crystal, space group, theory, RI (long-wavelength limit), ε∞, n at 589 nm, Δn (long-wavelength limit), birefringence at 589 nm, threshold energy for direct absorption of 1 per micrometer [eV]
SrBiCuS3, P21/m, r2SCAN shifted to the HSE06 gap with spin–orbit coupling, 2.83, 8.02, 3.25, 0.212, 0.341, 1.51